r²SCAN+rVV10 predicts that Cr2Bi3 (P-3m1) has an E_f of 0.04 eV per atom.
r²SCAN gives tetragonal Fe4Sb (I4/mmm) an E_f of 0.18 eV per atom.
r²SCAN predicts that rhombohedral ZrWC2 (R-3m) has an E_f of -0.47 eV per atom.
r²SCAN predicts that monoclinic YCoIn2 (C2/m) has an E_f of -0.38 eV per atom.
r²SCAN predicts that tetragonal Ba2Fe3IrAs4 (P4/nmm) has an E_f of -0.58 eV per atom.
r²SCAN predicts that monoclinic La2PtO5 (C2/m) has an E_f of -2.63 eV per atom.
r²SCAN predicts that NaMnFeO5 (Cmc21) has an E_f of -1.64 eV per atom.
r²SCAN+rVV10 predicts that triclinic Cu3InAlBi3 (P-1) has an E_f of -0.07 eV per atom.